| crystal | symmetry | case | method | remark | E_form [eV] |
|---|---|---|---|---|---|
| ZrN | P63/mmc | neutral C interstitial, 36-atom cell, N-rich | rSCAN | doubtful: it includes the strain energy of another functional's geometry | 4.38 |
| Sb2SeTe2 | P1 | neutral O interstitial, 30-atom cell, from the pure elements | PBE+D3 | doubtful: it includes the strain energy of another functional's geometry | -0.44 |
| MgCd3Zn4O8 | P3m1, trigonal | neutral zinc vacancy (V_Zn) (site 1 of 2), 32-atom cell, from the pure elements | PET-OMat-S+D3(BJ) (machine-learned potential) | - | 5.54 |
| ThCr2Si2-type KNi2Se2 | - | neutral potassium vacancy (V_K), 25-atom cell, from the pure elements | PET-OMat-S (machine-learned potential) | - | 1.33 |
| ScInAl2O6 | R3, rhombohedral | neutral aluminum vacancy (V_Al) (site 1 of 2), 40-atom cell, from the pure elements | PET-OMat-S+D3(BJ) (machine-learned potential) | - | 11.88 |
| GaAl2PAs2 | P3m1, trigonal | neutral arsenic vacancy (V_As) (next to 3 Al and 1 Ga), 24-atom cell, from the pure elements | DFT (PBEsol) | - | 3.59 |
| InGa5P6 | P1, triclinic | neutral phosphorus vacancy (V_P) (site 3 of 6), 24-atom cell, from the pure elements | rSCAN | doubtful: it includes the strain energy of another functional's geometry | 3.57 |
| CuGaI4 | I-4, tetragonal | neutral copper vacancy (V_Cu), 30-atom cell, from the pure elements | DFT (PBEsol) | - | 0.67 |
| NbMo3S5Se3 | P3m1 | neutral Se-on-S antisite (site 3 of 5), 36-atom cell, from the pure elements | SCAN | doubtful: it includes the strain energy of another functional's geometry | 0.59 |
| AgAl6 | C2/m, monoclinic | neutral silver vacancy (V_Ag), 28-atom cell, Al-rich | DFT (PBE) | doubtful: it includes the strain energy of another functional's geometry | 0.65 |
| calcium magnesium silicide | Pnma, orthorhombic | neutral magnesium-on-calcium antisite defect (Mg_Ca), 24-atom cell, from the pure elements | optB88-vdW | doubtful: it includes the strain energy of another functional's geometry | 1.19 |
| Sn2GeSiO8 | Cmmm | neutral H interstitial, 24-atom cell, from the pure elements | MACE-MPA-0 (machine-learned potential) | - | 0.15 |